Simulation summary

rev-vdW-DF2 predicts that magnesium germanium arsenide (space group I-42d) has a calculated smallest direct gap of 0.704 eV. HSE06@PBE gives Rb2BaMgP2O8 (space group P-3m1) a calculated smallest direct gap of 7.393 eV. HSE06@PBE gives zircon-type hafnium silicate a calculated smallest direct gap of 7.653 eV. HSE06 hybrid DFT predicts that CaCu2ZrS4 (space group Pc) (+3.6% biaxial strain in the (100) plane) has a calculated smallest direct gap of 1.579 eV. DFT-LDA gives MgCdZn2O4 (space group P3m1) (-0.5% biaxial strain in the (0001) plane) a calculated smallest direct gap of 0.299 eV. DFT (PBEsol) predicts that Ba2TiSnO6 (space group Fm-3m) (+2.4% biaxial strain in the (001) plane) has a calculated smallest direct gap of 2.736 eV. WC gives B2NP (space group P3m1) a calculated smallest direct gap of 1.030 eV. HSE06@PBE gives GaAl3As4 (space group Amm2) a calculated smallest direct gap of 1.878 eV. As measured, Ga0.25Al0.75As (alloy, F-43m) has a smallest direct gap of 2.42 eV (300 K, Schottky barrier photoresponse).